DFT results

## Ge₉Si₅ (Cm), As_Si center (site 2 of 5), 1 of 15 replaced
PBEsol results
lattice constant a: 6.877 Å
lattice constant b: 3.964 Å
lattice constant c: 22.70 Å
mean distance from the doped site to its 4 nearest neighbours: 2.505 Å
change in volume per atom: 0.588 %

## FeCoB2 (Pmn21), (100) surface, 9.0 Å film
PBEsol results
density of states within about 0.2 eV of the Fermi level: 0.610 states/eV per atom
spin polarisation near the Fermi level: -57.53 %
largest spin moment on one atom: 1.973 μB

## AlBN₂ (R3m), neutral V_Al center, 28-atom supercell
PBEsol results
net spin moment of the cell: 3 μB
largest spin moment on one atom: 0.550 μB

## K₃TaNb₂O₉ (Amm2)
r2SCAN results
theoretical widest gap near the Fermi level: 2.376 eV
theoretical gap between filled and empty levels: 2.376 eV

## NaLaO₂ (I4₁/amd), (110) facet, 8.5 Å slab
HSEsol results
theoretical band gap: 2.86 eV

## ordered Ge₀.₇₅Si₀.₂₅O₂ (R3̄), Sb_Ge center, 1 of 6 replaced
SCAN results
net spin moment of the cell: 0.918 μB
largest spin moment on one atom: 0.300 μB

## TaSi₄C₅ (P3m1), As_C center (site 5 of 5), 1 of 20 replaced
PBEsol results
density of states within about 0.4 eV of the Fermi level: 0.203 states/eV per atom

## PbCl2-type SrF₂, (010) facet, 3.8 Å slab
LDA results
theoretical smallest direct gap: 6.935 eV

## Cs2TiCl3Br3 (R3m), (11-20) surface, 7.4 Å film
r²SCAN+rVV10 results
electron affinity: 4.64 eV

## SnGeSb4Te2Se6, sheet
PBE results
ionization potential: 5.15 eV

## L12 TiZn₃, (111) facet, 4.5 Å slab
PBEsol results
work function: 4.46 eV

## beta-Sn (I41/amd), (100) surface, 14.8 Å film
LDA results
work function: 4.45 eV
experimental value: work function 4.4 eV ((100) face)